Computed values

Calculations on c-CCH(O)CH2CH2CCHCH2CH2/Ru(0001) with r²SCAN+rVV10//rev-vdW-DF2 (remark: the same calculation in rev-vdW-DF2 missed its lab check) yield a reaction energy to form it from the gases H2O, CH4 and H2 of 7.55 eV.
Calculations on a substitutional fluorine impurity (F_O) in low-density (5.24 g cm⁻³) amorphous InGaZnO4 (in place of an O atom that was bonded to Ga at 1.81 and 1.85 Å and Zn at 2.01 Å, Fermi level at the bottom of the conduction band, with 1/2 F2 and 1/2 O2 as references) with HSE06 (remark: a learned potential made the glass; not checked against measurements; one site in one model; may include the glass's own relaxation; the ion has left its site, so it's more like an interstitial near a neutral vacancy) yield an E^f (q = -1) of 0.89 eV.
With optB88-vdW//rev-vdW-DF2, we obtain for H adatom on the Mo(321) surface with an initial SiCl areal density of 5.4 nm⁻² (supercell area of 1.11 nm²) (remark: the same calculation in rev-vdW-DF2 missed its lab check on clean surfaces; an adsorbed state may be short-lived; the layer is metastable) a ΔE_f (vs. H2(g)) of -0.56 eV and a shift in adsorption energy vs. the clean surface (positive if weaker) of 0.19 eV.
Calculations on RhCl(PF3) on Rh(111) with RPBE//rev-vdW-DF2 (remark: the same calculation in rev-vdW-DF2 missed its lab check) yield a ΔE_f (vs. Rh(s), HCl(g), HF(g), PH3(g), H2(g)) of -1.84 eV.
With RPBE//rev-vdW-DF2, we obtain for atomic P adsorbed on Si-terminated hexagonal MoSi2(10-11) (remark: the same calculation in rev-vdW-DF2 missed its lab check) a formation energy referenced to gas-phase PH3 and H2 of -0.94 eV.
With optB88-vdW//rev-vdW-DF2, we obtain for PF on Ir(111) (remark: the same calculation in rev-vdW-DF2 missed its lab check) a reaction energy to form it from the gases HF, PH3 and H2 of -2.61 eV.
Calculations on fluorine substituting for oxygen in amorphous indium gallium zinc oxide (In:Ga:Zn = 3:1:2) (O position with first-shell In at 2.03, 2.05, 2.08 Å in the undefected host, E_F at the CB minimum, (1/2)F2 and (1/2)O2 as energy references) with DD-PBE0 (remark: a learned potential made the glass; not checked against measurements; one site in one model) yield an E^f (q = +1) of -0.51 eV and an E^f (q = -1) of 0.62 eV.